DFT results

Compound; Symmetry; Case; Functional; Remark; Result
TaC; Fm3̄m; Mo solute, rich limits set by the pure elements or spontaneous vacancies, ignoring other compounds; optB86b-vdW on r2SCAN geometries; "the same calculation in r2SCAN missed its lab check; this route is in doubt"; "activation energy for Ta-vacancy-mediated diffusion at equilibrium under Ta-rich conditions, referenced to the most stable site 8.06 eV; activation energy for Ta-vacancy-mediated diffusion at equilibrium under C-rich conditions, referenced to the most stable site 7.46 eV"
Ta₂N; P3̄1m; Ru solute, rich limits set by the pure elements or spontaneous vacancies, ignoring other compounds; r2SCAN; this method missed its lab check; "activation energy for Ta-vacancy-mediated diffusion at equilibrium under Ta-rich conditions, referenced to the most stable site 5.37 eV; activation energy for Ta-vacancy-mediated diffusion at equilibrium under N-rich conditions, referenced to the most stable site 3.83 eV"